Simulation summary

Nb2N (P-31m, #162), Ru substituting for N (Ru_N), most stable of the symmetry-inequivalent sites; DFT (r2SCAN); Bader charge of Ru: -1.53 e; magnetic moment of Ru: 0.0 μB; relaxation volume: 15.4 Å³; shortest Ru-Nb distance: 2.30 Å